First-principles data

formula  space group  case  theory  unit-cell parameter a [Å]  unit cell dimension c [Å]  average bond length at the dopant site (6 nearest neighbors) [Å]  relative change in mean atomic volume [%]
Nb4SiC2P  P-6m2  Sn substituting for Si, 1 in 4  r2SCAN  3.277  12.07  2.792  1.821
Ti2Ni2Ag  P4/mbm  substitutional niobium on the titanium site, 1 of 12 replaced  r2SCAN  6.928  2.953  2.547  0.449